DFT results

formula & symmetry & system & method & remark & result \\
\hline
PoTeSe₄ & P2/m & +3.6% [100]/[010] shear strain & HSE06+D3(BJ) & - & calculated smallest direct gap 0.610 eV \\
Ba₂LaTaO₆ & I4/m & - & PET-MAD-S 1.6 (machine-learned potential) & - & lowest optical phonon at the zone centre (negative if imaginary) -45.00 cm⁻¹ \\
Hf₂NbC₃ & P-3m1 & +1.6% [0001] uniaxial strain & HSE06 & - & volume 12.1 Å³ per atom \\
Cu6AuAl & P-6m2 & - & r2SCAN & - & volume 12.6 Å³ per atom \\
Zr₃MoN₄ & Pmm2 & - & r2SCAN & - & density 7.708 g/cm³; mean distance to the nearest neighbour 2.237 Å; lattice constant a 3.087 Å; lattice constant b 5.566 Å; lattice constant c 5.337 Å; mean distance from the Mo site to its 6 nearest neighbours 2.215 Å \\
orthorhombic ruthenium diboride & - & +1% (010) biaxial strain, out-of-plane dimension fixed & TPSS & - & density of states within about 0.2 eV of the Fermi level 0.214 states/eV per atom \\
Ag₃Cu₅ & Cmmm & - & PBEsol & - & density of states within about 0.4 eV of the Fermi level 0.294 states/eV per atom; highest zone-centre vibration of the computed cell 222.7 cm⁻¹ \\
W₂Mo₂Ru₃Pt & Cmm2 & - & r2SCAN & - & volume 14.8 Å³ per atom \\
SnBiTe3 & R-3 & - & r2SCAN+D3(BJ) & without LO-TO splitting & highest zone-center phonon frequency 212 cm⁻¹ \\
AgBa₂TlI₆ & R3 & - & PBEsol & - & elastic constant C13 16.21 GPa; elastic constant C33 19.28 GPa; elastic constant C44 5.23 GPa; Poisson's ratio (Hill average) 0.410; longitudinal speed of sound in a polycrystal 2.132 km/s; transverse speed of sound in a polycrystal 0.831 km/s \\
Si6CSn2Ge3 & C2 & +0.8% biaxial strain in the (001) plane & HISS & - & volume 20.5 Å³ per atom \\
Fr2Li3IBr4 & Cm & - & r2SCAN+D3(BJ)-ATM & - & energy of mixing from Fr2Li3I5 and Fr2Li3Br5 in the C2/m structure 2.747 meV/atom \\
Sn₉Si & I-4 & - & HSE06 & - & volume 33.4 Å³ per atom \\
AgZnAsO₄ & I-4 & - & r2SCAN & without LO-TO splitting & highest zone-center phonon frequency 831 cm⁻¹ \\
Mn2Co3In & Cmmm & - & HISS & - & density of states within about 0.2 eV of the Fermi level 0.250 states/eV per atom; spin polarisation near the Fermi level -2.46 %; largest spin moment on one atom 4.285 μB \\
ZnPb₂I₆ & C2/m & - & LDA & - & volume 37.1 Å³ per atom \\